Q: What does GGA-PBEsol give for Be2 Cd1 Te3 (space group No. 139)?
A: The ΔHf is 0.07 eV/atom.

Task: estimate the TPSS result for Ag2 As2 Ba1 (space group No. 139) (uniaxial [001] strain of +1.6%).
Answer: computed bandgap energy 0.00 eV

Q: What does TPSS give for AuGaTeSe (space group P4mm)?
A: The average volume per atom is 22.6 Å³ per atom.

Task: estimate the r²SCAN result for La1 Si8 Zr7 (space group No. 8).
Answer: average DOS within approximately ±0.4 eV of the Fermi level 0.367 states/eV per atom

Q: What does HISS+SOC give for Ni3 Pt1 Si4 Zr2 (space group No. 115)?
A: The computed bandgap energy is 0.00 eV.

Q: What does MACE-MPA-0 (machine-learned potential) give for Ni3 Pt2 Rh1 (space group No. 156)?
A: The lowest zone-center optical phonon frequency (negative if imaginary) is 30.76 1/cm.

Q: What does MGGAC give for Cl6 Fr2 Te1 (space group No. 225)?
A: The me* is 0.86 m₀.

Task: estimate the HSE06+D3(BJ) result for Mo2PtS6 (space group C2/m) (at 6 GPa).
Answer: average volume per atom 16.4 Å³ per atom

Q: What does MS0 give for GeTiSe3 (space group R-3) (remark: doubtful)?
A: The highest spin magnetic moment among all atomic sites is 0.822 μ_B.

Task: estimate the EAM (force field) result for Co9 Cu1 Ti1 W1 (space group No. 160).
Answer: stiffness matrix element C44 41.61 GPa, νH 0.430, longitudinal wave speed cL in a polycrystal 4.561 km s⁻¹, S-wave velocity of the polycrystalline material 1.603 km s⁻¹ and Debye temperature from elastic constants 236.3 K

Task: estimate the HSE result for Nb2GaAl3 (space group R-3m).
Answer: stiffness matrix element C44 92.86 GPa, νH 0.244, longitudinal wave speed cL in a polycrystal 6.802 km s⁻¹, S-wave velocity of the polycrystalline material 3.960 km s⁻¹ and Debye temperature from elastic constants 524.2 K

Task: estimate the r2SCAN+D3(BJ) result for C2H9N4Te4P (space group No. 9).
Answer: average volume per atom 16.6 Å³ per atom